Calculated properties

At the PBE0-D3(BJ)//ωB97X-D3(BJ) level, the gas-phase dissociation TeMe(vinyl) → TeMe + C2H3 (remark: not checked against measurements) shows a bond dissociation energy (BDE) at 0 K of 2.62 eV. At the PBE0-D3(BJ)//ωB97X-D3(BJ) level, the gas-phase dissociation Si(iBu)Cl3 → SiCl3 + iBu (remark: not checked against measurements) shows a bond dissociation energy (BDE) at 0 K of 3.73 eV. At the B2GP-PLYP-D3(BJ)//ωB97X-D3(BJ) level, bond scission in a free AlCl2(NSi2H6) molecule to form AlCl2 and NSi2H6 (remark: not checked against measurements) shows a bond dissociation energy (BDE) at 0 K of 4.87 eV. At the ωB97M-V//ωB97X-D3(BJ) level, the gas-phase dissociation Ru(cod)(CO) → Ru(CO) + cod (cod: 1,5-cyclooctadiene) (remark: not checked against measurements) shows a bond dissociation energy (BDE) at 0 K of 2.49 eV. At the r2SCAN-D4//ωB97X-D3(BJ) level, the gas-phase bond fission of HfCl3(O2CH) yielding HfCl2(O2CH) + Cl (remark: not checked against measurements) shows a bond dissociation energy (BDE) at 0 K of 5.20 eV. According to PBE0-D3(BJ)//ωB97X-D3(BJ), the gas-phase bond fission of GaOI yielding GaO + I (remark: not checked against measurements) has a bond dissociation energy (BDE) at 0 K of 2.53 eV. At the B2GP-PLYP-D3(BJ)//ωB97X-D3(BJ) level, the gas-phase dissociation AlCpH2 → AlH2 + Cp (remark: not checked against measurements) shows a bond dissociation energy (BDE) at 0 K of 3.38 eV. According to ωB97M-V//ωB97X-D3(BJ), the gas-phase dissociation Ta(SiH3)F4 → TaF4 + SiH3 (remark: not checked against measurements) has a bond dissociation energy (BDE) at 0 K of 2.32 eV. At the B2GP-PLYP-D3(BJ)//ωB97X-D3(BJ) level, the gas-phase dissociation CH2C≡CH → C2H + CH2 (parent molecule: propargyl radical) (remark: not checked against measurements) shows a bond dissociation energy (BDE) at 0 K of 6.33 eV. At the PBE0-D3(BJ)//ωB97X-D3(BJ) level, the gas-phase dissociation RuO2(OH)2 → RuO(OH)2 + O (remark: not checked against measurements; a ground state's spin is unsure) shows a bond dissociation energy (BDE) at 0 K of 3.94 eV. At the CCSD(T)//ωB97X-D3(BJ) level, Si–SiCl3 bond cleavage in gas-phase Si(SiCl3) (remark: not checked against measurements) shows a bond dissociation energy (BDE) at 0 K of 2.69 eV. According to CCSD(T)//ωB97X-D3(BJ), the gas-phase dissociation NEt2 → CH3CHNCH2CH3 + H (parent molecule: diethylaminyl radical) (remark: not checked against measurements) has a bond dissociation energy (BDE) at 0 K of 1.22 eV. At the B2GP-PLYP-D3(BJ)//ωB97X-D3(BJ) level, the gas-phase dissociation AuCl(PH3) → AuCl + PH3 (remark: not checked against measurements) shows a bond dissociation energy (BDE) at 0 K of 2.53 eV. According to B2GP-PLYP-D3(BJ)//ωB97X-D3(BJ), the gas-phase dissociation FeCp(NH2) → Fe(NH2) + Cp (remark: not checked against measurements; a ground state's spin is unsure) has a bond dissociation energy (BDE) at 0 K of 3.71 eV. According to PBE0-D3(BJ)//ωB97X-D3(BJ), the gas-phase dissociation iBu → CH3CH(CH)CH3 + H (parent molecule: isobutyl radical) (remark: not checked against measurements) has a bond dissociation energy (BDE) at 0 K of 4.49 eV. According to PBE0-D3(BJ)//ωB97X-D3(BJ), the gas-phase bond fission of C2F5CH2OH yielding CF3CF2CH2O + H (parent molecule: 2,2,3,3,3-pentafluoro-1-propanol) (remark: not checked against measurements) has a bond dissociation energy (BDE) at 0 K of 4.31 eV. According to PBE0-D3(BJ)//ωB97X-D3(BJ), the gas-phase bond fission of BFI yielding BI + F (remark: not checked against measurements) has a bond dissociation energy (BDE) at 0 K of 5.81 eV. According to r2SCAN-D4//ωB97X-D3(BJ), the gas-phase dissociation HfCp2Br2 → HfCpBr2 + Cp (remark: not checked against measurements) has a bond dissociation energy (BDE) at 0 K of 3.71 eV. According to ωB97M-V//ωB97X-D3(BJ), the gas-phase dissociation InMe3(NMe3) → InMe2(NMe3) + CH3 (remark: not checked against measurements) has a bond dissociation energy (BDE) at 0 K of 2.90 eV. According to ωB97M-V//ωB97X-D3(BJ), the gas-phase dissociation Al(iBu)Cl2 → Al(iBu)Cl + Cl (remark: not checked against measurements) has a bond dissociation energy (BDE) at 0 K of 5.18 eV. At the PBE0-D3(BJ)//ωB97X-D3(BJ) level, the gas-phase dissociation TaF4(OtBu) → TaF4 + OtBu (remark: not checked against measurements) shows a bond dissociation energy (BDE) at 0 K of 4.67 eV. At the r2SCAN-D4//ωB97X-D3(BJ) level, the gas-phase dissociation Ru(dmbd) → Ru + dmbd (dmbd: 2,3-dimethylbutadiene) (remark: not checked against measurements; an atom's spin-orbit lowering may be too small) shows a bond dissociation energy (BDE) at 0 K of 2.54 eV. According to B2GP-PLYP-D3(BJ)//ωB97X-D3(BJ), the gas-phase dissociation MoCl4(NEt2) → MoCl3(NEt2) + Cl (remark: not checked against measurements) has a bond dissociation energy (BDE) at 0 K of 2.50 eV. According to ωB97M-V//ωB97X-D3(BJ), Ni–CO bond cleavage in gas-phase Ni(CO) (remark: not checked against measurements; unsure, as CCSD(T) disagrees; the double hybrid and the other functionals disagree) has a bond dissociation energy (BDE) at 0 K of 1.29 eV. At the B2GP-PLYP-D3(BJ)//ωB97X-D3(BJ) level, the gas-phase bond fission of IrO2Br2 yielding IrO2Br + Br (remark: not checked against measurements; spin-contaminated) shows a bond dissociation energy (BDE) at 0 K of 0.55 eV. According to r2SCAN-D4//ωB97X-D3(BJ), bond scission in a free GaCl2(NH2) molecule to form GaCl2 and NH2 (remark: not checked against measurements) has a bond dissociation energy (BDE) at 0 K of 3.46 eV. At the CCSD(T)//ωB97X-D3(BJ) level, the gas-phase dissociation GaCl2(SMe) → GaCl2 + SMe (remark: not checked against measurements) shows a bond dissociation energy (BDE) at 0 K of 3.34 eV. At the PBE0-D3(BJ)//ωB97X-D3(BJ) level, the gas-phase dissociation RhClBr → RhCl + Br (remark: not checked against measurements) shows a bond dissociation energy (BDE) at 0 K of 2.73 eV. At the PBE0-D3(BJ)//ωB97X-D3(BJ) level, bond scission in a free SiF3(NCO) molecule to form SiF3 and NCO (remark: not checked against measurements) shows a bond dissociation energy (BDE) at 0 K of 5.36 eV. At the B2GP-PLYP-D3(BJ)//ωB97X-D3(BJ) level, the gas-phase dissociation SiH2(SMe2) → SiH(SMe2) + H (remark: not checked against measurements) shows a bond dissociation energy (BDE) at 0 K of 3.16 eV. According to ωB97M-V//ωB97X-D3(BJ), the gas-phase dissociation SiMe(NHMe) → SiMe + NHMe (remark: not checked against measurements) has a bond dissociation energy (BDE) at 0 K of 4.35 eV. At the B2GP-PLYP-D3(BJ)//ωB97X-D3(BJ) level, bond scission in a free ZrCl3(OCH2CF3) molecule to form ZrCl3 and OCH2CF3 (remark: not checked against measurements) shows a bond dissociation energy (BDE) at 0 K of 5.12 eV.